formula, case, functional, remark, result
borophosphosilicate glass with three B and two P to 14 Si (modelled as Si28B6P4O75), "reaction Si-O + NH3 → Si-NH2 + H-O of one molecule with one Si-O bond, at one 1.66 Å bond picked for a low transition state, with the attacked Si bonded to 4 O, and the leaving O to 1 P and 1 Si at an angle of 123° to the bond", r²SCAN on r²SCAN+rVV10 geometries, not checked against measurements; the glass is a bond-switching model; other bonds change too; includes a lasting rearrangement of the glass, energy of the molecule beside the bond before it reacts (relative to the free gas and the empty glass) -0.37 eV
clean Si(001)-2×1, "reaction Si2H6(g) → Si2H5* + H* (dissociative adsorption) at neighbouring atoms of two dimers in one row (bare Si and bare Si), 2.36 nm² cell", transition-state theory on HSE06-D3(BJ)//r²SCAN+rVV10, r2SCAN+rVV10 missed its lab check on barriers, "log10 of the rate of crossing the barrier in s⁻¹ (from the gas at 1 Torr, per free site, 600 °C) 4.3; log10 of the rate of crossing the barrier in s⁻¹ (from the gas at 1 Torr, per free site, 800 °C) 3.7; log10 of the rate of crossing the barrier in s⁻¹ (from the gas at 1 Torr, per free site, 1000 °C) 3.4; log10 of the rate constant of crossing the barrier in s⁻¹ (from the adsorbed state, 400 °C) 10.1; log10 of the rate constant of crossing the barrier in s⁻¹ (from the adsorbed state, 600 °C) 10.4; log10 of the rate constant of crossing the barrier in s⁻¹ (from the adsorbed state, 800 °C) 10.6"
wurtzite GaN:Zr with 12.5% cation-site substitution and 4.17% of cation sites vacant for charge compensation, "fully relaxed Ga40Zr6N48 supercell, one special quasi-random structure", r²SCAN+rVV10, -, volume per cation site 23.48 Å³; c/a ratio 1.593; mean internal parameter u 0.3878
single Rh atom adsorbed at the B step edge (triangular microfacet) of Ru(0001), -, DFT-PBEsol, -, distance to the nearest Ru atom (at the step's foot) 2.50 Å; Bader charge (at the step's foot) -0.20 e; magnitude of its Hirshfeld spin moment (at the step's foot) 0.00 μB
"Sc-doped layered hexagonal GaN (25% of cation sites, layers held flat)", "+2% biaxial strain relative to the wurtzite phase's (0001) plane, one Ga36Sc12N48 SQS cell", HSE06 on r²SCAN+rVV10 geometries, this method missed its lab check, calculated band gap (counting any defect levels) 2.99 eV
V_O filled by one H in amorphous InGaZnO4 (cooling rate = 3 K/ps), -, DFT (r2SCAN), a learned potential made the glass; not checked against measurements, "standard deviation over sites of the reaction energy per H of filling the vacancy from H2 gas (charge 0 when empty and +1 when filled, Fermi level at the conduction band minimum) 0.36 eV; standard deviation over sites of the reaction energy per H of filling the vacancy from H2 gas (charge +2 when empty and +1 when filled, Fermi level at the conduction band minimum) 0.60 eV"
"Sc-doped layered hexagonal GaN (41.7% of cation sites, layers held flat)", "+3% biaxial strain relative to the wurtzite phase's (0001) plane, one Ga28Sc20N48 SQS cell", DFT (LDA), not checked against measurements, lattice constant a 3.402 Å; lattice constant c 4.538 Å
the gas-phase dissociation MoOBr3 → MoBr3 + O, -, r²SCAN-D4//ωB97X-D3(BJ), not checked against measurements, bond dissociation energy at 0 K 6.34 eV